DFT results

formula, symmetry, system, theory, remark, result
AlNbO4, F-43m, -, SOGGA11, -, V/N 24 A^3/atom
KGeAs, R3m, -, SG4, -, lowest optical-branch frequency at the BZ center (negative for an imaginary mode) 91.13 cm-1
Ag2SnGeBr6, R3, -4.5% uniaxial strain along [0001], HSE06+BSE, -, binding energy of the first direct exciton 0.609 eV; n(589 nm) with excitonic effects 2.471
ordered Hg0.8Zn0.2Se0.4Te0.6, R3m, -, PET-OMat-S (machine-learned potential), without LO-TO splitting, highest optical phonon frequency at Γ 168 cm-1
GaAl3N3As, Pm, -, DFT-LDA, -, electronic density of states near the Fermi level (within about 0.4 eV) 0.073 states/eV per atom
ordered Cs0.5Na0.5LiTe, P4mm, -, PET-OMat-S (machine-learned potential), -, VRH shear modulus G 7.57 GPa; E_Hill 19.42 GPa; C11 35.34 GPa; C12 2.32 GPa; C13 9.53 GPa; C33 21.64 GPa
WMoRu5Cu, Amm2, at the lattice parameters of WMoRu5Ag, HISS+SOC, -, theoretical Eg 0.0 eV
BaPtGe3, I4mm, -, DFT (PBEsol), without LO-TO splitting, highest optical phonon frequency at Γ 207 cm-1
MgPd5As, P4/mmm, -, AM05, -, lowest optical-branch frequency at the BZ center (negative for an imaginary mode) 91.63 cm-1
VSi2, Fddd, "ε_biax = -1.5% in the (100) plane, all other strains zero", SevenNet-l3i5 (machine-learned potential), -, "energy difference ΔE with respect to the unstrained lattice 7.372 meV/atom; average in-plane normal stress (+ tensile, − compressive) -6.391 GPa"
Al3GaGeAs2Se, Cm, -, MACE-MPA-0+D3(BJ) (machine-learned potential), -, enthalpy of formation -0.3 eV atom⁻¹
BeCd3Te4, P3m1, -, r2SCAN meta-GGA, -, V/N 32 A^3/atom